Formula	Case	Method	Remark	Result
hydroxylated monoclinic HfO₂(-111), with 2.3 terminal OH and 2.3 bridging OH per nm²	reaction O-Mg(C5H5)* + H2O → O-Mg(OH)* + CpH (co-reactant's ligand exchange; following O-H* + MgCp2 → O-Mg(C5H5)* + CpH; the grafted Mg is bonded to two O and one OH of the surface), 1.31 nm² cell	rev-vdW-DF2//r2SCAN+rVV10	r2SCAN+rVV10 missed its lab check on barriers; a higher saddle may lie on the way; the barrier may be largely the molecule's release from another site; the saddle covers only a later part of the step; the saddle covers only part of the step	reverse barrier from the adsorbed products 0.49 eV
undercoordinated Si atom with a dangling bond and bonds to one O and two Si near the dielectric-semiconductor interface in model 2 of the HfO₂/SiO₂/Si(001) stack	0.5 Å into the Si from interface 1, the upper (001) face of Si against SiO2, total charge 0, reaction: Si• + HF → Si-F + H	DFT (r2SCAN)	one path at one site in one model; the released atom ends up bonded, not free; not checked against measurements	reverse barrier 3.03 eV
α-cristobalite SiO₂(101) slab with 4.9 single Si–OH groups per square nanometer of surface	reaction O-AlMe(OiPr)* + NH2 → O-AlMe(OCMe2)* + NH3 (hydrogen abstraction by a radical; following O-H* + AlMe2(OiPr) → O-AlMe(OiPr)* + CH4; the grafted Al is bonded to one O and one OH of the surface), 1.63 nm² cell	RPBE//r2SCAN+rVV10	not checked against measurements; depends by tenths of an eV on whether the radical is hydrogen-bonded; depends on whether the radical takes a hydrogen bond; other bonds change too; the saddle may be that of another motion	reverse barrier from the adsorbed products 1.06 eV; overall energy barrier including desorption (largest rise from any state to a subsequent one) 0.77 eV
a Ge dangling bond (backed by three Ge) near the interface of GeO2 on Ge(001)	1.5 Å into the Ge from interface 2, total charge 0, reaction: Ge-H + H2O → Ge-OH + H2	RPBE	one path at one site in one model; the products have a lower arrangement; not checked against measurements	reverse barrier 1.25 eV; energy of the final state relative to the initial state 0.43 eV